[HSE06] rubidium niobate (P4mm): calculated band gap = 3.06 eV